DFT results

Calculations on the intermetallic SrPtSn (10-10) surface (P-62m, No. 189) with PBEsol yield a specific surface energy of 0.86 J/m2.
With r2SCAN, we obtain for intermetallic KNaPt4Al8 (P3m1, No. 156) a D_calc of 5.86 g/cm^3, an E_coh per atom of 4.60 eV atom⁻¹ and a DOS at E_F of 0.351 per eV per atom.
Calculations on CsGa(SeO4)2 (R-3, No. 148) with r2SCAN+rVV10 yield a cell volume per atom of 15.6 Å³/atom.
Calculations on the lanthanum bismuth oxide LaBi3O6 (Ia-3, No. 206) with PBEsol yield a D_calc of 8.33 g/cm^3 and an energy relative to competing phases of 65 meV per atom.
With r2SCAN, we obtain for BiSbO4 (P2/c, No. 13) a ΔE_f of -1.45 eV atom⁻¹.
With r2SCAN, we obtain for the ruthenium boride Ru3B2 (P6_3/mmc, No. 194) a ΔE_f of -0.25 eV atom⁻¹.
With r2SCAN+D4, we obtain for Bi6MoO9Cl6 (Pc, No. 7) a bulk modulus K of 46 GPa.
With r2SCAN, we obtain for the (0001) surface of hafnium lead carbide Hf2PbC (P6_3/mmc, No. 194) a specific surface energy of 1.46 J/m2.